DFT results

PBE predicts that Ge9Si7 (P3m1) (+1.5% biaxial strain in the (10-10) plane, other dimensions held) (remark: doubtful: the gap is so narrow that the bands may be crossed or inverted) has a calculated energy band gap of 0.05 eV.